According to r²SCAN with spin–orbit coupling, Se2 Te1 (P3̄m1, no. 164) (remark: The undoped crystal's own electrons and holes change the coefficient by 10 μV/K or more up to 10¹⁹ per cm³ at 300 K, up to 10²⁰ at 600 K and up to 10²⁰ at 900 K, and the second set's often at heavier doping and lower temperature too. Those values hang on the gap, and on giving electrons and holes the same relaxation time. r2SCAN usually makes a gap too narrow. HSE06 gives these bands a gap of 0.15 eV) has an intrinsic a-axis thermopower at room temperature of -3 uV/K and an intrinsic a-axis thermopower at 900 K of 5 uV/K. At the r²SCAN+rVV10 level, the calcium gold chloride CaAu₂Cl₈ (C2/c, no. 15) shows a magnitude of e²qQ/h at the Au site of 34.5 MHz and an Au NQR frequency ν_NQR (highest line) of 18.6 MHz. According to r²SCAN+rVV10 with HSE06 band edges, the tetragonal Pb₂ZrTiO₆(110) [perovskite (100)]/cubic KF(100) heterointerface (remark: this method missed its lab check) has a conduction band offset (film relative to the substrate) of -0.55 eV. At the r²SCAN level, Zr₂NbGa₂ intermetallic (P4/mbm, no. 127) (remark: The state that began with all its spins parallel has lost its moments, and lies 14 meV per spin above this order in r2SCAN, which is far less than parallel spins do in the model. So its spins don't follow the model, and none of these values can be relied on) shows a Néel temperature T_N of 161 K and a T_MF of 220 K. At the r²SCAN with HSE06 band edges level, a W_Nb center in Nb2 O15 P4 (P2₁, no. 4) (Wyck. 2a, frac. coords. 0.22 0.98 0.9, most defect-favoring growth limit) (remark: further charges may be stable) shows a formation energy for E_F in the middle of the band gap of -0.93 eV. According to r²SCAN with HSE06 band edges, a Baᵢ center in barium magnesium oxide BaMgO₂ (P4/nmm, no. 129) (at the chemical potential limit most favorable to the defect) (remark: further charges may be stable) has a formation energy for E_F in the middle of the band gap of 2.30 eV. At the r²SCAN level, Ba₃Au₄Al₄ intermetallic (I4̄3m, no. 217) shows a magnitude of e²qQ/h at the Au site of 307 MHz and an Au NQR frequency ν_NQR (highest line) of 154 MHz. According to r²SCAN, the copper cadmium titanium oxide Cu₃CdTi₄O₁₂ (Im3̄, no. 204) (T/K = 300) has a heat-carrier mean free path (median) of 2.8 nm and a median lifetime of heat-carrying phonons of 0.84 ps. According to r²SCAN+U, the rubidium potassium chromium fluoride RbK₂CrF₈ (P2/m, no. 10) has an on-site magnetic moment m_Cr of 1.62 μ_B. According to r²SCAN with spin–orbit coupling, YMnAlS4 (Imma) has a Mn orbital moment for magnetization along the b axis of 0.005 μ_B and a m_orb(Mn) for M ∥ c of 0.005 μ_B. According to r²SCAN+rVV10, Au1 Cs1 S2 Se1 (C2/c, no. 15) has a magnitude of e²qQ/h at the Au site of 727 MHz and an Au NQR frequency ν_NQR (highest line) of 364 MHz. At the r²SCAN level, Ir-193 Mossbauer data on lead manganese iridium oxide PbMnIrO₆ (P3̄1c, no. 163) shows an Ir quadrupole splitting of 1.82 mm/s, an EFG tensor eigenvalue V_zz for Ir of 11.8 ×10²¹ V/m² and a η_Q(Ir) of 0.00. According to r²SCAN with HSE06 band edges, Nb on Sn's site in BiSnSbO6 (P-31c) (in the growth that favours it most) has a formation energy for E_F in the middle of the band gap of 0.18 eV. At the HSE06 with spin–orbit coupling level, the strontium gallium nitride Sr₆GaN₅ (P6₃/mcm, no. 193) shows a conductivity-to-relaxation-time ratio (undoped, a direction, 600 K) of 8.4e-05 ×10¹⁸ per Ω m s and an intrinsic electrical conductivity in the c direction divided by the relaxation time at 600 K of 9.8e-05 ×10¹⁸ per Ω m s. At the r²SCAN with spin–orbit coupling level, F3 Fe1 I1 (P2₁/c, no. 14) shows an iron orbital moment m_orb for the [−0.43 0 1] spin direction of 0.036 μ_B, an iodine orbital moment m_orb for the [−0.43 0 1] spin direction of 0.012 μ_B and a Fe orbital moment for magnetization along the b axis of 0.018 μ_B. According to r²SCAN with spin–orbit coupling, CaMnFeP2 (I-4m2) has a magnetocrystalline anisotropy K of 0.36 MJ/m³ and a magnetocrystalline anisotropy energy of 0.093 meV per magnetic atom.